Calculations on O-deficient site (V_O) with added H close to the a-ZrO₂/a-Al₂O₃ interface (z = 0.1 Å into amorphous Al₂O₃, with z = 0 at interface 1) with r²SCAN (remark: one site in one model; a metastable level in HSE06; the glass itself may hold the carrier; the passivant doesn't stay bonded at the defect; a nearby site is lower; a lower state of another sort isn't counted; includes a wider rearrangement of the stack; the same calculation in HSE06 missed its lab check) yield a transition level above valence band of amorphous ZrO2 (+3/+2) of 3.90 eV.

Calculations on O interstitial near the amorphous ZrO₂/amorphous SiO₂ interface (depth 0.4 Å in amorphous ZrO₂ measured from interface 1, bonds to 1 O and 1 Zr in the +2 charge state and to 1 Si and 1 Zr in the -2 state) with HISS (remark: one site in one model; includes a wider rearrangement of the stack; not converged with the cell's size; the same calculation in HSE06 missed its lab check) yield a transition level above valence band of amorphous ZrO2 (+1/0) of 1.70 eV and a transition level above valence band of amorphous ZrO2 (0/-2) of 1.84 eV.